crystal  space group  theory  result
Ag3SbTe4  C2/m  r²SCAN+rVV10  states at Fermi level with spin-orbit coupling 0.41 per eV per atom
Cu₂HgGeTe₃S  #8  r²SCAN+rVV10  states at Fermi level with spin-orbit coupling 0.017 per eV per atom
RhSn₄  #152  r2SCAN  states at Fermi level with spin-orbit coupling 0.35 per eV per atom
NiAu₂Bi₄  #166  r²SCAN+rVV10  states at Fermi level with spin-orbit coupling 0.48 per eV per atom
YTe₃  #63  r²SCAN+rVV10  states at Fermi level with spin-orbit coupling 0.22 per eV per atom
YbFe₂Si₂  #139  r2SCAN  states at Fermi level with spin-orbit coupling 1.45 per eV per atom
In₂NpF₄  #2  r²SCAN+rVV10  states at Fermi level with spin-orbit coupling 0.43 per eV per atom
ScOsGe  #189  r2SCAN  states at Fermi level with spin-orbit coupling 0.19 per eV per atom
NiSnBi  #166  r²SCAN+rVV10  states at Fermi level with spin-orbit coupling 0.34 per eV per atom
Hf₂AsTe₂  #166  r²SCAN+rVV10  states at Fermi level with spin-orbit coupling 0.30 per eV per atom
YbAu₄  #87  r2SCAN  states at Fermi level with spin-orbit coupling 1.65 per eV per atom
MnAsTe4  P2/m  r²SCAN+rVV10  states at Fermi level with spin-orbit coupling 0.48 per eV per atom
HfAl4C4  P-3m1  r2SCAN  states at Fermi level with spin-orbit coupling 0.12 per eV per atom; cohesive energy with spin-orbit coupling 6.06 eV/atom
Gd2BiO2  I4/mmm  r2SCAN  states at Fermi level with spin-orbit coupling 0.14 per eV per atom
TlAgO₂  #166  r2SCAN  states at Fermi level with spin-orbit coupling 0.13 per eV per atom
MnTaS4  C2/m  r²SCAN+rVV10  states at Fermi level with spin-orbit coupling 0.29 per eV per atom; cohesive energy with spin-orbit coupling 4.91 eV/atom